reaction [Cu(C3H4N2)(H2O)4]²⁺ ⇌ [Cu(C3H4N2)(OH)(H2O)3]⁺ + H⁺ in aqueous solution, ligand, in any protonation state: imidazole | ωB97M-V/SMD//B3LYP-D4 with 12 explicit outer waters (remark: this method missed its lab check; the method's mean absolute error on like measurements is 1.6 log units) | pKa value at 25 °C 6.2 | ΔG°_rxn(25 °C) 35.1 kJ mol⁻¹
aqueous equilibrium [WO2F(OH)2(H2O)]⁻ ⇌ [WO3F(OH)]²⁻ + H2O + H⁺ | LC-ωPBE-D3(BJ)/SMD//B3LYP-D4 with no outer waters and a literature proton hydration energy (remark: the same calculation in ωB97M-V/SMD missed its lab check; the method's mean absolute error on like measurements is 4.1 log units) | pKa value at 25 °C 11.5
proton dissociation step [Co(NH3)3(H2O)3]^3+ <=> [Co(NH3)3(OH)(H2O)2]^2+ + H^+ in water | PBE0-D3(BJ)/SMD//B3LYP-D4 with no outer waters and a literature proton hydration energy (remark: the same calculation in ωB97M-V/SMD missed its lab check; the method's mean absolute error on like measurements is 4.1 log units; a species may have a lower form) | pKa value at 25 °C 1.0
dissociation of C3H4O4 into H⁺ and C3H3O4⁻ in aqueous solution, ligand, in any protonation state: malonate | ωB97M-V/SMD//B3LYP-D4 with no outer waters and a literature proton hydration energy (remark: this method missed its lab check; the method's mean absolute error on like measurements is 3.0 log units) | pKa value at 25 °C -0.2 | ΔG°_rxn(25 °C) -1.3 kJ mol⁻¹
reaction [Cd(OH)3(H2O)]⁻(aq) ⇌ [Cd(OH)4]²⁻(aq) + H⁺(aq) | ωB97M-V/SMD//B3LYP-D4 with no outer waters and a literature proton hydration energy (remark: this method missed its lab check; the method's mean absolute error on like measurements is 4.1 log units; a structure keeps a stray imaginary mode) | pKa value at 25 °C 16.3 | ΔG°_rxn(25 °C) 93.1 kJ mol⁻¹
aqueous equilibrium [FeF3(H2O)2]⁻ ⇌ [FeF3(OH)]²⁻ + H2O + H⁺ | PBE0-D3(BJ)/SMD//B3LYP-D4 with no outer waters and a literature proton hydration energy (remark: the same calculation in ωB97M-V/SMD missed its lab check; the method's mean absolute error on like measurements is 4.1 log units) | pKa value at 25 °C 14.6
deprotonation of C6H19N4⁺ to C6H18N4 and H⁺ in aqueous solution, ligand, in any protonation state: triethylenetetramine | PBE0-D3(BJ)/SMD//B3LYP-D4 with 12 explicit outer waters (remark: the method's mean absolute error on like measurements is 1.6 log units) | pKa value at 25 °C 8.8
aqueous speciation reaction [SiF2(OH)2] + H2O = [SiF2(OH)3]^- + H^+ | PBE0-D3(BJ)/SMD//B3LYP-D4 with no outer waters and a literature proton hydration energy (remark: the same calculation in ωB97M-V/SMD missed its lab check; the method's mean absolute error on like measurements is 4.1 log units) | pKa value at 25 °C 5.6
reaction [WO2(C6H4O2)(OH)(H2O)]⁻(aq) ⇌ [WO3(C6H4O2)(H2O)]²⁻(aq) + H⁺(aq), ligand, in any protonation state: catecholate | r2SCAN-D4/SMD//B3LYP-D4 with 12 explicit outer waters (remark: the same calculation in ωB97M-V/SMD missed its lab check; the method's mean absolute error on like measurements is 2.6 log units) | pKa value at 25 °C 5.5
the aqueous equilibrium [PO2(OH)2]⁻ ⇌ [PO3(OH)]²⁻ + H⁺ | ωB97M-V/SMD//B3LYP-D4 with 12 explicit outer waters (remark: this method missed its lab check; the method's mean absolute error on like measurements is 1.6 log units) | pKa value at 25 °C 6.1 | ΔG°_rxn(25 °C) 34.9 kJ mol⁻¹
the aqueous equilibrium [SrCl(H2O)7]⁺ ⇌ [SrCl(OH)(H2O)5] + H2O + H⁺ | LC-ωPBE-D3(BJ)/SMD//B3LYP-D4 with no outer waters and a literature proton hydration energy (remark: the same calculation in ωB97M-V/SMD missed its lab check; the method's mean absolute error on like measurements is 4.1 log units) | pKa value at 25 °C 17.5
dissociation of H2O2 into H⁺ and HO2⁻ in aqueous solution, ligand, in any protonation state: peroxide | LC-ωPBE-D3(BJ)/SMD//B3LYP-D4 with no outer waters and a literature proton hydration energy (remark: the same calculation in ωB97M-V/SMD missed its lab check; the method's mean absolute error on like measurements is 3.8 log units) | pKa value at 25 °C 19.8
the aqueous equilibrium [Pb(C3H4N2)(H2O)3]²⁺ ⇌ [Pb(C3H4N2)(OH)(H2O)2]⁺ + H⁺, ligand, in any protonation state: imidazole | r2SCAN-D4/SMD//B3LYP-D4 with 12 explicit outer waters (remark: the same calculation in ωB97M-V/SMD missed its lab check; the method's mean absolute error on like measurements is 2.6 log units) | pKa value at 25 °C 5.6
aqueous-phase deprotonation [Ga(C4H5O6)(H2O)5]²⁺ → [Ga(C4H4O6)(H2O)4]⁺ + H⁺ + H2O, ligand, in any protonation state: L-tartrate | LC-ωPBE-D3(BJ)/SMD//B3LYP-D4 with no outer waters and a literature proton hydration energy (remark: the same calculation in ωB97M-V/SMD missed its lab check; the method's mean absolute error on like measurements is 4.1 log units) | pKa value at 25 °C -4.8
reaction [Mn(C3H4N2)(H2O)5]²⁺ ⇌ [Mn(C3H4N2)(OH)(H2O)4]⁺ + H⁺ in aqueous solution, ligand, in any protonation state: imidazole | r2SCAN-D4/SMD//B3LYP-D4 with no outer waters and a literature proton hydration energy (remark: the same calculation in ωB97M-V/SMD missed its lab check; the method's mean absolute error on like measurements is 4.0 log units) | pKa value at 25 °C 11.0
the aqueous equilibrium [Cu(C2H7NO)(H2O)4]²⁺ ⇌ [Cu(C2H7NO)(OH)(H2O)2]⁺ + H2O + H⁺, ligand, in any protonation state: ethanolamine | ωB97M-V/SMD//B3LYP-D4 with 12 explicit outer waters (remark: this method missed its lab check; the method's mean absolute error on like measurements is 1.6 log units) | pKa value at 25 °C 7.0 | ΔG°_rxn(25 °C) 39.9 kJ mol⁻¹
aqueous equilibrium HP2O7³⁻ ⇌ P2O7⁴⁻ + H⁺, ligand, in any protonation state: pyrophosphate | r2SCAN-D4/SMD//B3LYP-D4 with 12 explicit outer waters (remark: the method's mean absolute error on like measurements is 2.0 log units) | pKa value at 25 °C 7.9
aqueous dissociation ([Pb(NH2OH)(H2O)5]^2+ = [Pb(NH2OH)(OH)(H2O)2]^+ + 2 H2O + H^+), ligand, in any protonation state: hydroxylamine | ωB97M-V/SMD//B3LYP-D4 with 12 explicit outer waters (remark: this method missed its lab check; the method's mean absolute error on like measurements is 1.6 log units) | pKa value at 25 °C 8.4 | ΔG°_rxn(25 °C) 48.1 kJ mol⁻¹
deprotonation of aqueous [VO(O2)(OH)(H2O)3] to give [VO(O2)(OH)2]⁻, 2 H2O and H⁺, ligand, in any protonation state: peroxide | PBE0-D3(BJ)/SMD//B3LYP-D4 with no outer waters and a literature proton hydration energy (remark: the same calculation in ωB97M-V/SMD missed its lab check; the method's mean absolute error on like measurements is 4.1 log units) | pKa value at 25 °C -7.1
the aqueous equilibrium [Ni(C4H4O6)(H2O)5] ⇌ [Ni(C4H3O6)(H2O)3]⁻ + 2 H2O + H⁺, ligand, in any protonation state: L-tartrate | ωB97M-V/C-PCM//B3LYP-D4 with no outer waters and a literature proton hydration energy (remark: the same calculation in ωB97M-V/SMD missed its lab check) | pKa value at 25 °C 12.6
the aqueous equilibrium C3H6NO2S⁻ ⇌ C3H5NO2S²⁻ + H⁺, ligand, in any protonation state: L-cysteinate | ωB97M-V/C-PCM//B3LYP-D4 with no outer waters and a literature proton hydration energy (remark: the same calculation in ωB97M-V/SMD missed its lab check) | pKa value at 25 °C 14.9
aqueous-phase deprotonation [Y(OH)(H2O)7]²⁺ → [Y(OH)2(H2O)5]⁺ + H⁺ + H2O | ωB97M-V/SMD//B3LYP-D4 with 12 explicit outer waters plus a DLPNO-CCSD(T) correction found without them (remark: the same calculation in ωB97M-V/SMD missed its lab check; the method's mean absolute error on like measurements is 1.9 log units) | pKa value at 25 °C 9.4
the aqueous equilibrium [NiCl3(H2O)3]⁻ ⇌ [NiCl3(OH)(H2O)]²⁻ + H2O + H⁺ | ωB97M-V/SMD//B3LYP-D4 with no outer waters and a literature proton hydration energy (remark: this method missed its lab check; the method's mean absolute error on like measurements is 4.1 log units; a species may have a lower form) | pKa value at 25 °C 15.0 | ΔG°_rxn(25 °C) 85.6 kJ mol⁻¹
the aqueous equilibrium [PtCl(H2O)3]⁺ ⇌ [PtCl(OH)(H2O)2] + H⁺ | PBE0-D3(BJ)/SMD//B3LYP-D4 with no outer waters and a literature proton hydration energy (remark: the same calculation in ωB97M-V/SMD missed its lab check; the method's mean absolute error on like measurements is 4.1 log units) | pKa value at 25 °C 1.4
the aqueous equilibrium [V(OH)2(H2O)4]⁺ ⇌ [V(OH)3(H2O)3] + H⁺ | ωB97M-V/SMD//B3LYP-D4 with 12 explicit outer waters (remark: this method missed its lab check; the method's mean absolute error on like measurements is 1.6 log units) | pKa value at 25 °C 6.6 | ΔG°_rxn(25 °C) 37.7 kJ mol⁻¹
acid ionization of [CoCl2(H2O)4] to [CoCl2(OH)(H2O)2]⁻ and H⁺ with loss of H2O in aqueous solution | ωB97M-V/C-PCM//B3LYP-D4 with no outer waters and a literature proton hydration energy (remark: the same calculation in ωB97M-V/SMD missed its lab check) | pKa value at 25 °C 10.7
aqueous deprotonation reaction [BiCl2(H2O)6]⁺ → [BiCl2(OH)(H2O)2] + H⁺ + 3 H2O | ωB97M-V/SMD//B3LYP-D4 with 12 explicit outer waters plus a DLPNO-CCSD(T) correction found without them (remark: the same calculation in ωB97M-V/SMD missed its lab check; the method's mean absolute error on like measurements is 1.9 log units) | pKa value at 25 °C -1.2
the aqueous equilibrium [NbO(C6H5O2)(OH)2(H2O)] ⇌ [NbO(C6H4O2)(OH)2(H2O)]⁻ + H⁺, ligand, in any protonation state: catecholate | ωB97M-V/SMD//B3LYP-D4 with 12 explicit outer waters (remark: this method missed its lab check; the method's mean absolute error on like measurements is 1.6 log units) | pKa value at 25 °C 2.5 | ΔG°_rxn(25 °C) 14.1 kJ mol⁻¹
the aqueous equilibrium [Ga(C2H8N2)(H2O)4]³⁺ ⇌ [Ga(C2H8N2)(OH)(H2O)3]²⁺ + H⁺, ligand, in any protonation state: ethylenediamine | ωB97M-V/C-PCM//B3LYP-D4 with no outer waters and a literature proton hydration energy (remark: the same calculation in ωB97M-V/SMD missed its lab check) | pKa value at 25 °C -8.8
reaction [Al(C4H5O6)(H2O)4]²⁺ ⇌ [Al(C4H4O6)(H2O)4]⁺ + H⁺ in aqueous solution, ligand, in any protonation state: L-tartrate | PBE0-D3(BJ)/SMD//B3LYP-D4 with 12 explicit outer waters (remark: the same calculation in ωB97M-V/SMD missed its lab check; the method's mean absolute error on like measurements is 2.2 log units) | pKa value at 25 °C -0.8
the aqueous equilibrium [Zn(OH)2(H2O)3] ⇌ [Zn(OH)3(H2O)]⁻ + H2O + H⁺ | r2SCAN-D4/SMD//B3LYP-D4 with 12 explicit outer waters (remark: the same calculation in ωB97M-V/SMD missed its lab check; the method's mean absolute error on like measurements is 2.6 log units) | pKa value at 25 °C 7.9
reaction [Pd(NH3)(H2O)3]²⁺ ⇌ [Pd(NH3)(OH)(H2O)2]⁺ + H⁺ in aqueous solution | LC-ωPBE-D3(BJ)/SMD//B3LYP-D4 with no outer waters and a literature proton hydration energy (remark: the same calculation in ωB97M-V/SMD missed its lab check; the method's mean absolute error on like measurements is 4.1 log units) | pKa value at 25 °C 2.6